DFT results

With HSE06@PBE, we obtain for a (112̄0)-oriented ordered Ga₀.₂₅Al₀.₇₅N surface (space group P3m1) (7.8 Å film) an ionization potential of 6.6 eV.

Calculations on neutral Vac_S (site 4 of 4) in S₈TaW₃ (space group Pmm2) (24-atom cell, from the pure elements) with PET-MAD-S 1.6 (machine-learned potential) (remark: doubtful: it includes the strain energy of another functional's geometry) yield a defect formation energy of 3.6 eV.

With PBE+D3(BJ), we obtain for a (112̄0)-oriented InP₂Tl surface (space group R3m) (10.7 Å film) a computed Eg of 0.5 eV.

With PBE+D4, we obtain for Al6As3Sb2P (space group Cm) an incompressibility of 68 GPa.

With MACE-MPA-0 (machine-learned potential), we obtain for AgInNi (space group P3m1) (remark: without LO-TO splitting) an ω_max(Γ) of 166 cm⁻¹.

Calculations on AlMo₂W (space group Imm2) with EAM (force field) yield a speed of sound (shear waves, polycrystal) of 2.871 km s⁻¹ and an elastic Debye temperature θD of 377.9 K.

With LDA, we obtain for AgCl₆CsInK (space group F4̄3m) a conduction-band effective mass of 0.25 mₑ.

With PBE0@PBE, we obtain for a (112̄0)-oriented Mg₃P₂ surface (space group P3̄m1) (12.4 Å film) a computed Eg of 2.3 eV. Experiment gives bulk Mg3P2 (Ia-3) a band gap of 1.6 eV (approximate value).

With HSE06@PBE, we obtain for a (110)-oriented AlAsINa surface (space group Fmmm) (8.8 Å film) a computed Eg of 1.3 eV.

With revPBE, we obtain for a (010)-oriented GeNbSiTi surface (space group Cm) (9.1 Å film) a vacuum work function of 4.1 eV.

Calculations on a sheet of BiIn2SbTe6 (space group Cm) (2 layers) with PBE+D3(BJ) yield a mean nearest-neighbour distance of 2.977 Å, a thickness d from the bottommost to the topmost atom of 17.18 Å and a mean interlayer spacing ⟨d⟩ of 9.917 Å.

Calculations on the (311) surface of Mg (space group Fm-3m) (6.8 Å film) with PBEsol yield a vacuum work function of 3.6 eV. When Mg (P63/mmc) is measured, the work function is 3.7 eV (photoelectric).

With PBEsol, we obtain for the (100) surface of Sc4InN5 (space group C2/m) (18.4 Å film) an E_surf of 3.3 J/m^2.

With r2SCAN+D3(BJ), we obtain for Bi₄S₆Sb₄SeTe₅ (space group Pm) a volume per atom of 29 A^3/atom.

Calculations on a two-dimensional crystal of NbS₄W (space group Cm) (1 layer) with rev-vdW-DF2 yield a vacuum work function of 6.1 eV.

With HSE06, we obtain for P_As (site 1 of 8) in ordered In₀.₂₅Ga₀.₇₅As (space group Cm) (1 in 24) a computed largest eigenvalue gap in the neighborhood of the Fermi level of 0.792 eV and a computed ε(lowest unoccupied) − ε(highest occupied) of 0.792 eV. In experiments on In0.25Ga0.75As (alloy, F-43m), the band gap is 1.18 eV (film, strained on GaAs, optical measurement).

Calculations on Cl_O in normal spinel Mg₂O₄Ti (space group Fd3̄m) (3.12% Cl) with PBEsol yield an a of 8.438 Å, an average distance from the dopant site to its nearest neighbor of 2.392 Å and a per-atom volume change ΔV/V0 of 2.120 %.

Calculations on Cl_N (site 2 of 2) in AlN₃Ti₄ MAX phase (5.56% Cl) with PBEsol yield an a of 2.990 Å, a lattice parameter c of 23.42 Å, an average distance from the impurity site to the 6 nearest atoms of 2.376 Å and a per-atom volume change ΔV/V0 of 2.494 %.

With r2SCAN, we obtain for the (11-20) surface of SrGeTeS6 (space group P312) (9.5 Å film) (remark: doubtful: the cells may differ in a second way, such as a distortion that only some of them made, so their differences needn't come from the stated change) a computed Eg of 0.0 eV.

With PBE, we obtain for neutral Vac_S (next to 3 Cd and 1 Mg) in ordered Cd₀.₅Mg₀.₅S (space group P3m1) (36-atom cell) an average outward displacement of the defect's nearest neighbors of -0.102 Å and a maximum atomic displacement in the host lattice of 1.146 Å.

With PET-OMat-S (machine-learned potential), we obtain for CrMo₂N₆W₃ (space group R3) an elastic stiffness coefficient c44 of 268.7 GPa, a highest zone-center phonon frequency of the computed cell of 606.0 cm⁻¹, a Poisson's ratio νH in the Hill approximation of 0.233, a polycrystalline longitudinal elastic wave velocity vl of 7.096 km s⁻¹, a speed of sound (shear waves, polycrystal) of 4.188 km s⁻¹ and an elastic Debye temperature θD of 644.6 K.

With PBE+D3(BJ), we obtain for Cl₂F₆I₃Sb (space group P1̄) a formation energy per atom of -1.4 eV/atom.

With rVV10, we obtain for Sb_Se in cubic PdSe₂ (1 in 16) an electronic DOS in a window of about ±0.4 eV centered on the Fermi energy of 0.550 states/eV per atom.

With PBEsol, we obtain for the (001) surface of MgCuAl2 (space group Cmcm) (14.1 Å film) a mean nearest-neighbour distance of 2.524 Å, a film thickness measured between the outermost atomic centers of 13.31 Å and a shortest interatomic distance d_min of 2.464 Å.